Calculated properties

r2SCAN on r2SCAN+rVV10 geometries run on RuAl(110) (clean surface), surface Ru atom (bonded to 6 Al and 4 Ru, and to Pt of the adsorbate; level with the adsorbate-free surface's top heavy atom) beside intact adsorbed Pt(MeCp)Me3, 1.00 nm⁻² coverage (remark: partly dissociated, with a bond stretched by over 18%; at best metastable, as a reacted form is lower) finished: Bader effective charge of ruthenium in the ground state = -1.58 e, Bader charge of Ru with the core hole (hole charge included) = -1.48 e
r2SCAN on r2SCAN+rVV10 geometries run on bare Ir(111) surface, Ru atom (in C7H9Ru; bonded to 5 C, and to 4 Ir of the surface) of the adsorbed product of the step Ru(EtCp)2 → Ru(EtCp)* + EtCp*, 0.98 nm⁻² coverage (remark: the product may have lower forms) finished: Bader effective charge of ruthenium in the ground state = 0.43 e, Bader charge of Ru with the core hole (hole charge included) = 0.10 e, extra electrons in the adsorbate's Bader volumes with the core hole relative to the ground state (overestimate of charge transfer) = 1.17
r2SCAN on r2SCAN+rVV10 geometries run on bare Ru(0001) surface, surface Ru atom (bonded to 9 Ru, and to 2 C of the adsorbate; 0.1 Å above the adsorbate-free surface's top heavy atom; one of 2 alike) beside intact adsorbed CpH, 0.99 nm⁻² coverage finished: Bader effective charge of ruthenium in the ground state = 0.08 e, Bader charge of Ru with the core hole (hole charge included) = -0.22 e
r2SCAN on r2SCAN+rVV10 geometries run on bare W(110) surface, Ru atom (bonded to 5 C, and to 2 W of the surface) of intact adsorbed tricarbonyl(1,3-cyclohexadiene)ruthenium, 0.88 nm⁻² coverage (remark: partly dissociated, with a bond stretched by over 18%) finished: Bader effective charge of ruthenium in the ground state = 0.40 e, Bader charge of Ru with the core hole (hole charge included) = 0.04 e, extra electrons in the adsorbate's Bader volumes with the core hole relative to the ground state (overestimate of charge transfer) = 1.02